First-principles data

crystal; space group; case; functional; density of states within about 0.4 eV of the Fermi energy [states/eV per atom]
niobium tungsten selenide (NbW3Se8); P-6m2, hexagonal; S incorporated on the Se sublattice (site 2 of 4), 1 in every 24 substituted; GFN1-xTB (tight binding); 0.332
strontium gallium hydride (SrGa2H2); P-3m1, trigonal; -; PBE+D4; 0.060